sodium iridium oxide (Na₂IrO₃) (C2/m), Al on the Ir site, x_Al = 25% / r2SCAN meta-GGA / maximum local spin moment: 0.838 Bohr magnetons